At the DFT (PBEsol) level, AuAlGa (space group F-43m) (1/1 superlattice) shows an electrons' mean free path at 300 K of 14.20 nm.
At the DFT (PBEsol) level, rock-salt HfN (space group Fm-3m) shows an electrons' mean free path at 300 K of 6.024 nm.
At the DFT (r2SCAN) level, rock-salt LaTe (space group Fm-3m) (at 3 GPa) shows an electrons' mean free path at 300 K of 5.704 nm.
At the DFT (PBEsol) level, hexagonal TaB2 shows an electrons' mean free path at 300 K of 6.610 nm.
At the DFT (PBEsol) level, LaIr2 (space group Fd-3m) shows an electrons' mean free path at 300 K of 6.693 nm.
At the DFT (PBEsol) level, Pt7Cu (space group Fm-3m) shows an electrons' mean free path at 300 K of 7.339 nm.
At the DFT (PBEsol) level, TiNbMo2 (space group Fm-3m) shows an electrons' mean free path at 300 K of 5.254 nm.
According to DFT (PBEsol), hexagonal MgB2 has an electrons' mean free path at 300 K of 19.69 nm.
At the DFT (PBEsol) level, kotulskite (PdTe) (space group P63/mmc) (remark: doubtful) shows an electrons' mean free path at 300 K of 5.576 nm.
According to DFT (r2SCAN), fcc Ca (space group Fm-3m) has an electrons' mean free path at 300 K of 24.10 nm.
According to DFT (PBEsol), B2 YRh has an electrons' mean free path at 300 K of 22.13 nm.
According to DFT (PBEsol), MgCu2-type ZrZn2 has an electrons' mean free path at 300 K of 1.776 nm.